Calculated properties

Compound; Case; Method; Remark; In-centred 5p character of the orbital holding the additional electron in the structurally rearranged anion [%]; In-centred 5s character of the orbital holding the additional electron in the structurally rearranged anion [%]; C-centred 2p character of the orbital holding the additional electron in the structurally rearranged anion [%]; H-centred 1s character of the orbital holding the additional electron in the structurally rearranged anion [%]; Excess-electron MO character beyond the occupied free-atom AO shells in the rearranged anion [%]; r_rms of the excess-electron orbital (rearranged anion) [Å]
gaseous InMe2(dmp); name: (3-dimethylaminopropyl)dimethylindium (DADI); ωB97M-V//ωB97X-D3(BJ); the ion is at best metastable; 58; 17; 10; 5; 6; 2.3